1. O2 Sr1 (space group C2/c), at 2.5 GPa: DD-RSH-CAM calculated minimum direct energy gap 7.924 eV
2. Mg4SeTe3 (space group Pmn21): HSE06 average volume per atom 31.8 Å3/atom
3. Al2 N1 P1 (space group R3m), (0001) plane strained biaxially by -1.5%: HSEsol average volume per atom 14.4 Å3/atom
4. C2 N2 Nb1 Ta3 (space group Pmm2): PET-OMat-S (machine-learned potential) ΔHf -0.74 eV per atom